ordered HfSe1.5Te0.5 (No. 156) by rVV10 -> density of states within about 0.4 eV of the Fermi level 0.214 states/eV per atom
Tl2SnTe5 (No. 69), neutral tellurium-on-thallium antisite defect (next to 12 Te and 2 Tl), supercell of 32 atoms by PBEsol -> calculated gap between filled and empty levels 0.000 eV
CrWN2 (No. 8), indium dopant on a chromium site, substitution level 1/8 by PBEsol+DMFT -> largest lasting moment of a d shell in the paramagnet 2.726 μB, largest instantaneous moment of a d shell 3.063 μB
WPt5 (No. 155), neutral platinum vacancy (next to 9 Pt and 3 W), supercell of 24 atoms by r2SCAN -> mean outward shift of the defect site's first shell of neighbours -0.059 Å, largest shift of a host atom 0.124 Å
InSb2Se(100) surface (No. 2), 8.0 Å thick by PBEsol -> mean distance to the nearest neighbour 2.720 Å, distance between the film's outermost nuclei 7.046 Å, shortest distance between two atoms 2.577 Å
Ta4SnC2As (No. 187), hafnium dopant on a tantalum site (site 1 of 2), substitution level 1/16 by r2SCAN -> lattice constant a 3.304 Å, lattice constant c 12.72 Å, mean distance from the doped site to its 3 nearest neighbours 2.270 Å, change in volume per atom 0.567 %
Sr2Ag(100) surface (No. 62), 8.8 Å thick by rev-vdW-DF2 (remark: doubtful: it includes the strain energy of another functional's geometry) -> surface energy 0.51 J/m2
Ti3GaC(100) surface (No. 127), 11.6 Å thick by HISS (remark: doubtful: it includes the strain energy of another functional's geometry) -> surface energy 2.46 J/m2